| Compound | Space group | Case | Functional | Remark | Result | experimental value |
|---|---|---|---|---|---|---|
| sodium lutetium sulfide (NaLuS2) | R-3m, no. 166 | +3% biaxial strain in the (0001) plane | PET-MAD-S 1.6 (machine-learned potential) | - | strain energy E_s 15.31 meV per atom; average in-plane stress (tensile positive) 3.679 GPa | - |
| Li3Sb | Pm-3n | - | r2SCAN meta-GGA | - | crystal density 3.298 g cm⁻³; mean nearest-neighbour (NN) spacing 2.695 angstrom; unit cell dimension a 5.236 angstrom; average Sb-site bond length (12 nearest neighbors) 2.927 angstrom | Li3Sb (phase not stated): density = 3.2 g/cm³ (290 K) |
| C1 N2 V6 | P312, no. 149 | on the lattice of Ta6CN2 | DFT (PBEsol) | - | density of states within about 0.2 eV of the Fermi energy 0.784 states/eV per atom | - |
| Al1 Pt1 Y1 | P-62m, no. 189 | - | PET-OMAD-S (machine-learned potential) | - | VRH shear modulus G 34.52 GPa; Hill-averaged Young's modulus 93.80 GPa; c11 147.4 GPa; c12 76.51 GPa; c13 102.6 GPa; c33 140.6 GPa | - |
| Lu1 Ni2 Sb2 Y1 | P-4m2, no. 115 | 1 + 1 superlattice | LDA (VWN) | doubtful: the gap is so narrow that the bands may be inverted | hole effective mass (harmonic mean over directions) 0.230 mₑ | - |
| TaNbSi3C5 | P3m1 | at 1.5 GPa | DFT (PBEsol) | - | volume per atom 12 Å³/atom | - |
| Mg2Hg2S3Se | R3m | - | PET-OMat-S (machine-learned potential) | - | VRH shear modulus G 16.61 GPa; Hill-averaged Young's modulus 44.81 GPa; c11 77.57 GPa; c12 38.89 GPa; c13 32.85 GPa; c33 79.69 GPa | - |
| ZrRuCoP2 | I-4m2 | - | PET-OMat-S (machine-learned potential) | without LO-TO splitting | maximum zone-center phonon frequency (no LO-TO splitting) 500 1/cm | - |
| S1 Se3 Zr2 | P-3m1, no. 164 | - | r2SCAN+rVV10 | - | hole effective mass (harmonic mean over directions) 0.588 mₑ | - |
| Cu2 Hg1 Se4 Si1 | I-42m, no. 121 | - | DFT (PBEsol) | - | VRH shear modulus G 25.07 GPa; Hill-averaged Young's modulus 67.14 GPa; c11 92.25 GPa; c12 60.03 GPa; c13 59.17 GPa; c33 84.83 GPa | - |
| Ag1 Au1 In2 Te4 | Fmm2, no. 42 | - | HSE06 hybrid DFT | - | calculated electronic band gap 1.7 eV | - |
| Cd1 N2 W1 | P63mc, no. 186 | - | BEEF-vdW | - | heat of formation 0.0 eV atom⁻¹ | - |